Crystal; Space group; System; Functional; Remark; Result
the aqueous conversion of [Cd(C2O4)(OH)(H2O)2]⁻ (distorted trigonal bipyramidal, singlet, ligand bound by 2 carboxyl O) to [Cd(C2O4)(OH)(H2O)]⁻ (tetrahedral, singlet, ligand bound by 2 carboxyl O); -; "balanced by liquid water; ligand, in any protonation state: oxalate"; LC-ωPBE-D3(BJ)/SMD//B3LYP-D4 with no outer waters; not checked against measurements; standard Gibbs energy change at 25 °C -1.6 kJ/mol
the reactant complex of the gas-phase ligand exchange MoOF4 + Al(N(CH3)2)3 → MoO(N(CH3)2)F3 + Al(N(CH3)2)2F; -; singlet; ωB97X-D3(BJ); -; "Mo-F distance (bond that the reaction breaks) 1.84 Å; Mo-F Mayer bond order (bond that the reaction breaks) 0.97; Al-N distance (bond that the reaction breaks) 1.94 Å; Al-N Mayer bond order (bond that the reaction breaks) 0.58; Mo-N distance (bond that the reaction forms) 2.19 Å; Mo-N Mayer bond order (bond that the reaction forms) 0.67"
NbSi2; P6222; Be migration by the vacancy mechanism, on Si's site, paired with a vacancy of Si; RPBE on r2SCAN geometries; "not checked against measurements; activation energies built on it missed their lab check"; "migration barrier (within the (001) plane) 0.83 eV; upper bound on the migration barrier (in all three dimensions) 1.03 eV; top of the highest hop in which the guest moves (above the lowest guest-vacancy pair) 0.83 eV"
nitrogen-vacancy–hydrogen complex near the interface of SiO2-capped GaN(1-100); -; depth in GaN = 0.5 Å, relative to interface 1; TASK; "one site in one model; the passivant doesn't stay bonded at the defect; includes a wider rearrangement of the stack; the same calculation in HSE06 missed its lab check"; transition level above valence band of GaN (-1/-2) 3.03 eV
a-InGaZnO (In:Ga:Zn = 3:1:1); -; "O atom (bonded to 2 In and 1 Ga; 2.93 Å from the defect) at interstitial H (charge -1; as H on metal; nearest metals Zn at 1.6 Å, Ga at 1.8 Å, In at 3.1 Å, In at 3.3 Å and In at 3.3 Å)"; HSE06 on r2SCAN geometries; "such values missed their lab check; a learned potential made the glass; usually not the lowest form at this charge"; quadrupole coupling C_Q of ¹⁷O 5.84 MHz
a-InGaZnO (In:Ga:Zn = 2:1:2); -; "Zn atom (bonded to 5 O; 3.54 Å from the defect) at an O vacancy holding two H (charge +2; as one H on metal and a hydroxyl; the missing O was bonded to 2 In and 1 Zn; nearest metals In at 1.8 Å, Zn at 2.5 Å, Zn at 2.7 Å, In at 2.8 Å and Zn at 3.2 Å)"; HSE06 on r2SCAN geometries; "such values missed their lab check; a learned potential made the glass; the structure isn't a minimum in HSE06; includes a lasting rearrangement of the glass; the sign means little, as η is near 1"; quadrupole coupling C_Q of ⁶⁷Zn 17.1 MHz
β-Si3N4(0001) with 6.0 NH2 and 6.0 NH per nm²; -; "O atom (in a molecule with no bond to the surface; bonded to C; accepting an H bond from N) of intact adsorbed tBuCOOH, coverage 0.67 per nm²"; r2SCAN on r2SCAN+rVV10 geometries; -; "Bader charge of O (ground state) -1.23 e; Bader charge of O (with the core hole, counting its charge) -0.70 e; adsorbate's gain of Bader electrons with the core hole (which overstates the charge transfer) 0.10"
the reaction CH3OH* → CH3O* + H* on Mo(321) precovered with 1.2 PhEt per nm²; -; 1.67 nm² cell, PhEt: ethylbenzene; r2SCAN+rVV10//rev-vdW-DF2; not checked against measurements; reaction energy (each species adsorbed separately) -2.04 eV